DFT (r2SCAN) predicts that wurtzite GaN with Gd on 33.3% of the cation sites ((0001) film at -2% biaxial strain, one quasi-random Ga32Gd16N48 cell) (remark: not checked against measurements) has a unit-cell edge length a of 3.345 Å and a unit-cell parameter c of 5.479 Å.

ωB97X-D3(BJ) predicts that gaseous MoPhCl5⁻ (doublet, anion of: pentachloro(phenyl)molybdenum) has a lowest Hirshfeld atomic spin density among the Cl atoms of -0.01 and a highest Hirshfeld atomic spin density on any Cl atom of 0.06.

ωB97M-V//ωB97X-D3(BJ) gives the gas-phase dissociative ionization e⁻ + RhOBr2 → RhOBr + Br⁺ + 2 e⁻ (remark: not checked against measurements) a thermochemical onset at 0 K of 13.83 eV.

r2SCAN on r2SCAN+rVV10 geometries gives a Cl atom (bonded to Ti of the surface) of reacted SiMe3Cl (split into C3H9Si (on Si and Ti) and Cl (on Ti)) on bare C54-phase TiSi2(001) (θ = 0.64 nm⁻²) (remark: the thin slab distorts; the surface is metastable, as it has a lower form; other products may be lower) a ground-state Bader charge of Cl of -0.66 e, a Bader atomic charge q(Cl) in the core-hole final state, hole charge counted of -0.02 e and a change in adsorbate Bader electron population from the ground state to the core-hole state (overestimates electron transfer) of 0.44.